Computed values

As2 Cl6 O3 Zn3 in I-43m, no. 217 / r2SCAN+rVV10 / main component Vzz of the arsenic EFG tensor: -29.36 10²¹ V/m² / field-gradient asymmetry (Vxx − Vyy)/Vzz at the As nucleus: 0.00 / ν_NQR(⁷⁵As): 110.4 MHz / CQ(⁷⁵As): 220.8 MHz
As1 Cs1 O2 in Pbcm, no. 57 / r2SCAN+rVV10 / main component Vzz of the arsenic EFG tensor: -32.07 10²¹ V/m² / field-gradient asymmetry (Vxx − Vyy)/Vzz at the As nucleus: 0.25 / ν_NQR(⁷⁵As): 121.8 MHz / CQ(⁷⁵As): 241.2 MHz
As2 B4 Cl4 in Fdd2, no. 43 / r2SCAN+rVV10 / main component Vzz of the arsenic EFG tensor: 11.98 10²¹ V/m² / field-gradient asymmetry (Vxx − Vyy)/Vzz at the As nucleus: 0.43 / ν_NQR(⁷⁵As): 46.5 MHz / CQ(⁷⁵As): 90.1 MHz
As2 K2 Si1 in Ibam, no. 72 / r2SCAN+rVV10 / main component Vzz of the arsenic EFG tensor: -16.47 10²¹ V/m² / field-gradient asymmetry (Vxx − Vyy)/Vzz at the As nucleus: 0.91 / ν_NQR(⁷⁵As): 70.01 MHz / CQ(⁷⁵As): 123.86 MHz